crystal, system, theory, remark, result
the aqueous cleavage of the Ge-H bond of Ge(GeH3)2F-H (a cluster model of germanium) by OH⁻, "3 further explicit waters, etchant at 1 mol/L, associative path", ωB97M-V/SMD//B3LYP-D4, "this method missed its lab check; the change with temperature is unreliable; rough, as its top isn't a saddle; ωB97M-V's barriers for Ge and SiGe are far above those from measured etch rates", "Gibbs energy barrier at 80 °C (largest rise from the reactants or any minimum reached first) 104.2 kJ/mol; log10 of the Eyring rate per bond in s⁻¹ (80 °C, 1 mol/L of etchant) -2.6"
"adsorbed Cl atom on Cl-precovered Ru(0001), precoverage 7.9 × 10¹⁴ cm⁻²", periodic surface cell of 1.02 square nanometres, rev-vdW-DF2, this method missed its lab check on clean surfaces, adsorption energy (negative if bound) -2.58 eV; change in adsorption energy from the clean surface (positive if weaker) 1.45 eV